Ag1 Cl4 Mo1 (C2/c)
functional: r2SCAN+U+rVV10
hole mass (at 20° from a): 2.3 m_e
hole mass (along b): 3.9 m_e
hole mass (at 20° from the normal to the ab plane): 14 m_e

C1 Gd1 Ru2 Si1 (Cmcm)
functional: DFT (r2SCAN)
net moment: 0.00 μB per atom

Al(HPO4)(H2PO4)·4H2O (P21)
functional: r2SCAN+rVV10
electrons per atom (filled shells, O 2p): 5.0
band centre from the valence band top (filled shells, O 2p): -3.11 eV

LaGaSe2 (C2)
functional: r2SCAN+rVV10
hole mass (along a): 0.25 m_e
hole mass (along b): 0.28 m_e
hole mass (normal to the ab plane): 6.2 m_e

O4 P1 Ti1 (Pnma)
functional: r2SCAN+U
electron density of states mass: 4.5 m_e
effective density of conduction states at 300 K: 2.4e+20 per cm³
distance to the next conduction band of its spin: 0.00 eV
distance to the conduction bottom of the other spin: 0.66 eV
hole mass: 7.9 m_e
hole density of states mass: 15 m_e

Ta5Ru6Pd (Immm)
functional: DFT (r2SCAN)
interband ε2 (0.5 eV): 53
interband ε2 (0.75 eV): 37
interband ε2 (1 eV): 26
interband ε2 (1.25 eV): 27
interband ε2 (1.5 eV): 27
interband ε2 (2 eV): 31

Ba5 Ga1 Zn4 (P4/mmm)
functional: DFT (r2SCAN)
shear modulus: 16.6 GPa
Young's modulus: 40.5 GPa
Poisson ratio: 0.22
density: 5.00 g/cm³
hydrostatic bulk modulus: 24.0 GPa
universal anisotropy index: 0.16

Ba1 Li1 Mo1 N3 (Cmcm)
functional: DFT (r2SCAN)
electron density of states mass: 0.54 m_e
effective density of conduction states at 300 K: 1e+19 per cm³
distance to the next conduction band: 1.52 eV
hole mass: 0.82 m_e
hole density of states mass: 2.0 m_e
effective density of valence states at 300 K: 7.2e+19 per cm³

Ag1 Au4 Ba2 In3 (P-4m2)
functional: DFT (r2SCAN)
mean Bader basin volume (Ba): 27.5 Å³
mean Bader basin volume (Ag): 22.7 Å³
mean Bader basin volume (Au): 28.9 Å³
mean Bader basin volume (In): 22.4 Å³

Bi2 Ca1 Sn1 (P4/mmm)
functional: r2SCAN+rVV10
elastic constant (C11): 63.0 GPa
elastic constant (C12): 38.2 GPa
elastic constant (C13): 29.1 GPa
elastic constant (C33): 107 GPa
elastic constant (C44): 5.5 GPa
elastic constant (C66): 28.5 GPa

F6 Ge1 Sr1 (R-3)
functional: DFT (r2SCAN)
hole mass (in the ab plane): 19 m_e
hole mass (along c): 10 m_e

In1 Ta1 Zr2 (P4/mmm)
functional: DFT (r2SCAN)
resistivity times mean free path along worst axis: 26.3 ×10⁻¹⁶ Ω m²

Ba3Ca12Mg (P4/mmm)
functional: DFT (r2SCAN)
resistivity times mean free path along worst axis: 45.4 ×10⁻¹⁶ Ω m²

Ag1 Ba5 Pd2 (I4/mcm)
functional: DFT (r2SCAN)
volume: 37.5 Å³ per atom

Ga1 Li2 Rh1 (F-43m)
functional: DFT (r2SCAN)
plasma frequency: 6.71 eV
rms Fermi velocity: 8.60 ×10⁵ m/s
resistivity times mean free path: 9.53 ×10⁻¹⁶ Ω m²

roubaultite (Cu2U3O8(CO3)2(OH)2·4H2O)
functional: hybrid DFT (HSE06)
computed band gap: 3.88 eV

Mn2ScO5 (Pbam)
functional: hybrid DFT (HSE06)
computed band gap: 3.05 eV

Cu1 I4 Li2 (P-42m)
functional: r2SCAN+rVV10
mean electron mass: 2.20 electron masses

F1 O3 Sc1 Sr2 (P4/nmm)
functional: DFT (r2SCAN)
nearest neighbours (Sc–O): 1.99 Å
nearest neighbours (Sr–O): 2.40 Å
nearest neighbours (Sr–F): 2.46 Å

Mg1 Rh2 Zn2 (P4/mbm)
functional: DFT (r2SCAN)
volume: 14.5 Å³ per atom

As1 Cs1 O3 (P2_1/c)
functional: DFT (r2SCAN)
mean Bader basin volume (Cs): 37.8 Å³
mean Bader basin volume (As): 8.3 Å³
mean Bader basin volume (O): 18.7 Å³

Cd1 Ce1 K2 S4 (P2/m)
functional: r2SCAN+rVV10 shifted to the HSE06 gap
computed onset above band gap: 0.36 eV
onset of direct absorption at 10 per μm: 2.57 eV
direct absorption at 589 nm: 0.00 per μm
efficiency of an ideal solar cell 0.5 μm thick by direct absorption: 14.3 %

double perovskite Ba2MnMoO6
functional: r2SCAN+U
distance to the next valence band of its spin: 0.04 eV

Sc2AlB6 (P6/mmm)
functional: DFT (r2SCAN)
mean Bader basin volume (Sc): 9.0 Å³
mean Bader basin volume (Al): 4.9 Å³
mean Bader basin volume (B): 10.4 Å³

At3 Cs1 V1 (P6_3/mmc)
functional: r2SCAN+rVV10
mean Bader charge (Cs): 0.82 e
mean Bader charge (V): 1.10 e
mean Bader charge (At): -0.64 e

La1 O16 V4 Y3 (C222)
functional: DFT (r2SCAN)
mean Bader basin volume (La): 17.2 Å³
mean Bader basin volume (Y): 12.2 Å³
mean Bader basin volume (V): 7.5 Å³
mean Bader basin volume (O): 15.4 Å³

Mn2 O8 Sn3 (C2/m)
functional: r2SCAN+U
electrons per atom (filled shells, O 2p): 5.1
band centre from the valence band top (filled shells, O 2p): -3.69 eV

petedunnite (CaZnSi2O6) (C2/c)
functional: DFT (r2SCAN)
elastic constant (C44): 73.5 GPa
elastic constant (C55): 51.2 GPa
elastic constant (C66): 56.9 GPa
elastic constant (C15): 24.7 GPa
elastic constant (C25): 16.5 GPa
elastic constant (C35): 21.3 GPa

Si1 Ta2 Ti1 (Cmcm)
functional: DFT (r2SCAN)
interband ε2 (3 eV): 16
interband ε2 (5 eV): 11

K1 P2 Ru2 (I4/mmm)
functional: DFT (r2SCAN)
electrons per atom (filled shells, K 3p): 6.0
band centre from the Fermi level (filled shells, K 3p): -14.55 eV
electrons per atom (filled shells, Ru 4d): 7.5
band centre from the Fermi level (filled shells, Ru 4d): -2.75 eV
electrons per atom (filled shells, P 3p): 3.5
band centre from the Fermi level (filled shells, P 3p): -4.05 eV

Ca1 Fe3 La2 O9 (Pnma)
functional: r2SCAN+U
mean Bader basin volume (Ca): 11.8 Å³
mean Bader basin volume (La): 17.1 Å³
mean Bader basin volume (Fe): 7.1 Å³
mean Bader basin volume (O): 12.1 Å³

Ba2 F2 Se3 V1 (Pnma)
functional: DFT (r2SCAN)
electrons per atom (filled shells, Ba 5p): 6.0
band centre from the valence band top (filled shells, Ba 5p): -12.29 eV
electrons per atom (filled shells, V 3d): 3.6
band centre from the valence band top (filled shells, V 3d): -2.01 eV
electrons per atom (filled shells, Se 4p): 4.8
band centre from the valence band top (filled shells, Se 4p): -2.14 eV